HfO2/SiO2 on Si(001), Si atom (bonded to 1 O at 1.64 Å and 3 Si at 2.43 to 2.56 Å; 1.5 Å from the defect's centre; 0.1 Å into the Si from the Si/SiO2 interface at the channel's lower face) at an O vacancy (charge 0; 1.3 Å into the amorphous SiO2 from the Si/SiO2 interface at the channel's lower face) in a stack by HSE06 ΔSCF (remark: atoms' shifts narrowly missed their lab check; one small model of the interface; the frozen core made Si's shifts 12% too large in test molecules) → core-level Si 2p binding-energy shift (relative to the mean line inside the Si without the defect) 1.44 eV
β-Si₃N₄, N_Si, charge -1, atom: Si with 4 N at 1.63 to 1.78 Å, 2.9 Å from the defect by PBEsol ΔSCF on r²SCAN geometries (remark: such values missed their lab check; the frozen core may make Si's shifts 10 to 20% too large) → core-level Si 2p binding-energy shift (relative to the perfect crystal) -1.44 eV
diamond cubic Si (space group No. 227), Pt_Si–Fᵢ pair, charge -1, atom: Si with 3 Si at 2.25 to 2.31 Å and 1 Pt at 2.41 Å, bonded to the defect's own Si by r²SCAN ΔSCF (remark: such values missed their lab check; one k-point can split like atoms by about 0.3 eV; the frozen core may make Si's shifts 10 to 20% too large) → core-level Si 2p binding-energy shift (relative to the perfect crystal) -1.03 eV, initial-state part of the Si 2p shift (relative to the perfect crystal) -0.93 eV, final-state (screening) part of the Si 2p shift (relative to the perfect crystal) -0.10 eV
nitrided SiO₂ film on a 4H-SiC(112̄0) substrate, Si atom (bonded to 1 O at 1.63 Å, 1 N at 1.76 Å and 2 C at 1.86 to 1.89 Å; 1.9 Å from the defect's centre; 0.7 Å into the 4H-SiC from the interface) at a C dangling bond (backed by three Si) (charge 0; spin moment 1 μB; 0.8 Å into the 4H-SiC from the interface) in a stack by r²SCAN ΔSCF on HSE06 geometries (remark: atoms' shifts narrowly missed their lab check; one small model of the interface; the mean of any spin-split line; the frozen core made Si's shifts 12% too large in test molecules) → core-level Si 2p binding-energy shift (relative to the mean line inside the 4H-SiC without the defect) 1.00 eV
SiO₂ on (111)-oriented Si, Si atom (bonded to 4 Si at 2.36 Å; 8.0 Å into the Si from the interface) in a stack by r²SCAN ΔSCF on HSE06 geometries (remark: atoms' shifts narrowly missed their lab check; one small model of the interface; the frozen core made Si's shifts 12% too large in test molecules) → core-level Si 2p binding-energy shift (relative to the mean line inside the Si) 0.00 eV
SiO₂ over Si₃N₄, Si atom (bonded to 3 O at 1.61 to 1.63 Å and 1 N at 1.71 Å; 2.5 Å into the amorphous SiO2 from the interface) in a stack by r²SCAN ΔSCF on HSE06 geometries (remark: atoms' shifts narrowly missed their lab check; one small model of the interface; the frozen core made Si's shifts 12% too large in test molecules; includes this model's interface dipole) → core-level Si 2p binding-energy shift (relative to the mean line inside the amorphous Si3N4) 1.32 eV
SiO₂ on Si₀.₇₅Ge₀.₂₅(001) pseudomorphic to Si, Si atom (bonded to 4 O at 1.53 to 1.69 Å; 1.5 Å from the defect's centre; 4.0 Å into the amorphous SiO2 from the interface) at an O dangling bond (backed by one Si) (charge -1; 5.5 Å into the amorphous SiO2 from the interface) in a stack by PBEsol ΔSCF on HSE06 geometries (remark: atoms' shifts narrowly missed their lab check; one small model of the interface; the alloy is an ordered stand-in; the frozen core made Si's shifts 12% too large in test molecules; includes this model's interface dipole) → core-level Si 2p binding-energy shift (relative to the mean line inside the Si0.75Ge0.25 without the defect) 0.90 eV, initial-state part of the Si 2p shift (relative to the mean line inside the Si0.75Ge0.25 without the defect) -1.45 eV, final-state (screening) part of the Si 2p shift (relative to the mean line inside the Si0.75Ge0.25 without the defect) 2.35 eV
Si4O5N2 on Si(001), Si atom (bonded to 4 Si at 2.36 to 2.47 Å; 1.9 Å from the defect's centre; 5.9 Å into the Si from the interface) at a Si vacancy (charge -1; spin moment 1 μB; 5.1 Å into the Si from the interface) in a stack by r²SCAN ΔSCF on HSE06 geometries (remark: atoms' shifts narrowly missed their lab check; one small model of the interface; the mean of any spin-split line; atoms move off their sites; the defect has rebonded away from its first site; the frozen core made Si's shifts 12% too large in test molecules) → core-level Si 2p binding-energy shift (relative to the mean line inside the Si without the defect) -0.31 eV